Simulation summary

At the GGA-PBEsol level, the point defect Si_Fe (site 1 of 2) in Fe₃O₄ [Cmcm] (1-in-18 replacement) (remark: not the ground state; doubtful: the cells may differ in a second way, such as a distortion that only some of them made, so their differences needn't come from the stated change) shows a density of states within about 0.4 eV of the Fermi level of 0.785 states/eV per atom and a spin polarisation near the Fermi level of -62.81 %.
At the r2SCAN meta-GGA level, the point defect Mo_Ta in Ir₂TaZrSi₂ [P2₁/m] (1-in-4 replacement) shows a density of states within about 0.4 eV of the Fermi level of 0.439 states/eV per atom.
According to GGA-PBEsol, the point defect Va_Au⁰ in ordered Mg₁.₅Zn₀.₅Au [P4/mmm] (24-atom supercell) has a density of states within about 0.4 eV of the Fermi level of 0.294 states/eV per atom.
According to r2SCAN meta-GGA, Ga substituting for Au in AuGeAs2 [I-42d] (1 in 8) has a density of states within about 0.4 eV of the Fermi level of 0.353 states/eV per atom.
According to WC, the point defect Al_Ni (site 2 of 4) in Zn₃Ni₇ [C2/m] (dopant: Al, 14.3%) has a density of states within about 0.4 eV of the Fermi level of 0.872 states/eV per atom, a net spin moment of the cell of 0.000 μB and a largest spin moment on one atom of 0.000 μB.
At the TM level, the point defect F_N in ZrTiCN [R3m] (1-in-7 replacement) shows a density of states within about 0.4 eV of the Fermi level of 0.307 states/eV per atom.
At the HSE06 hybrid DFT level, the point defect Va_Tc⁰ in TcF₂Cl₂ [Cmmm] (30-atom supercell) shows a density of states within about 0.4 eV of the Fermi level of 0.310 states/eV per atom.
According to MS1, the point defect Mo_Ir in A15 IrTi₃ (1-in-8 replacement) has a density of states within about 0.4 eV of the Fermi level of 1.304 states/eV per atom.
At the GGA-PBEsol level, Eu2Rh2Al8Si3Ge [I4mm] shows a density of states within about 0.4 eV of the Fermi level of 0.608 states/eV per atom, a spin polarisation near the Fermi level of 61.55 %, a largest spin moment on one atom of 6.504 μB and an energy of mixing from EuRhAl4Si2 and EuRhAl4Ge2 in the P4/mmm structure of 0.513 meV/atom.
According to GGA-PBEsol, the point defect Zn_Mn (next to 4 Ge and 4 Mn) in inverse Heusler CoMn₂Ge (1-in-16 replacement) (remark: doubtful) has a density of states within about 0.4 eV of the Fermi level of 0.718 states/eV per atom, a spin polarisation near the Fermi level of 61.78 %, a net spin moment of the cell of 25 μB and a largest spin moment on one atom of 2.766 μB.
At the DFT-LDA level, ZrTi2Co3Cu6 [Fmmm] shows a density of states within about 0.4 eV of the Fermi level of 0.422 states/eV per atom.
At the GFN1-xTB (tight binding) level, Ge₂Si₃C₃ [Pm] shows a density of states within about 0.4 eV of the Fermi level of 0.196 states/eV per atom.
According to r2SCAN meta-GGA, a neutral W interstitial in W2TiMoSe8 [Pmm2] (24-atom cell) (remark: doubtful: the cells may differ in a second way, such as a distortion that only some of them made, so their differences needn't come from the stated change) has a density of states within about 0.4 eV of the Fermi level of 0.354 states/eV per atom.
At the GGA-PBEsol level, Ag substituting for Cu (site 1 of 5) in AuCu5Sn3Bi3 [P3m1] (1 in 15) shows a density of states within about 0.4 eV of the Fermi level of 0.391 states/eV per atom.
According to GGA-PBEsol, the point defect C_P in Pd₄LaP₂ [P4₂/mnm] (1-in-8 replacement) has a density of states within about 0.4 eV of the Fermi level of 0.576 states/eV per atom.
At the r2SCAN meta-GGA level, HfPd5Zn [P4/mmm] shows a density of states within about 0.4 eV of the Fermi level of 0.480 states/eV per atom.
According to MS1, Ba2SrIn [P1] has a density of states within about 0.4 eV of the Fermi level of 1.236 states/eV per atom.
According to HSE06 hybrid DFT, the point defect Be_Ni in L12 FeNi₃ [Pm-3m] (1-in-24 replacement) has a density of states within about 0.4 eV of the Fermi level of 0.214 states/eV per atom, a spin polarisation near the Fermi level of 3.21 % and a largest spin moment on one atom of 3.505 μB.
At the vdW-DF-cx level, Ti2NAs [P63/mmc] shows a density of states within about 0.4 eV of the Fermi level of 0.380 states/eV per atom.
At the HSE06 hybrid DFT level, Ni substituting for Pd in W2Ir9Pd [P4/mmm] (1 in 4) shows a density of states within about 0.4 eV of the Fermi level of 0.439 states/eV per atom.
At the r2SCAN meta-GGA level, FeCrLaP₂ [I-4m2] shows a density of states within about 0.4 eV of the Fermi level of 0.441 states/eV per atom, a spin polarisation near the Fermi level of -7.00 % and a largest spin moment on one atom of 1.974 μB.
According to optB86b-vdW, the point defect Va_Ge⁰ (site 4 of 4) in Sn₃Ge₄Si₅ [P1] (24-atom supercell) has a density of states within about 0.4 eV of the Fermi level of 0.202 states/eV per atom.
According to r2SCAN+SOC, the point defect Cd_Y in YB₆ [Pm-3m] (1-in-8 replacement) has a density of states within about 0.4 eV of the Fermi level of 0.130 states/eV per atom.
At the BLYP level, the point defect Bi_Sn (next to 1 Ge and 3 Sn) in ordered Sn₀.₅Ge₀.₂₅Si₀.₂₅ [P6₃mc] (1-in-16 replacement) shows a density of states within about 0.4 eV of the Fermi level of 0.259 states/eV per atom.
At the DFT-LDA level, the point defect Cl_S in V₅S₄ [I4/m] (1-in-12 replacement) shows a density of states within about 0.4 eV of the Fermi level of 0.681 states/eV per atom.
At the SOGGA level, W₃SiO₈ [Immm] shows a density of states within about 0.4 eV of the Fermi level of 0.293 states/eV per atom.
At the SOGGA level, Sn substituting for Ta (11-fold site) in α-Ta5Si3 [I4/mcm] (10% Sn) shows a density of states within about 0.4 eV of the Fermi level of 0.395 states/eV per atom.
At the HSE06 hybrid DFT level, the point defect B_Te in NiAs-type ScTe (dopant: B, 5.56%) shows a density of states within about 0.4 eV of the Fermi level of 0.488 states/eV per atom.
At the HSE06 hybrid DFT level, the point defect Cd_Y (site 2 of 2) in YSi₃ [I4/mmm] (1-in-8 replacement) (remark: doubtful) shows a density of states within about 0.4 eV of the Fermi level of 0.310 states/eV per atom.
At the HSE06 hybrid DFT level, Ga₂Zn₂MgBa [P-3m1] shows a density of states within about 0.4 eV of the Fermi level of 0.389 states/eV per atom.
According to r2SCAN meta-GGA, the point defect Hg_In in In₂AuNi₂ [P4/mbm] (1-in-12 replacement) has a density of states within about 0.4 eV of the Fermi level of 0.517 states/eV per atom.
At the HSE06 hybrid DFT level, AuPdV₂Ti₄ [Pm] shows a density of states within about 0.4 eV of the Fermi level of 0.579 states/eV per atom.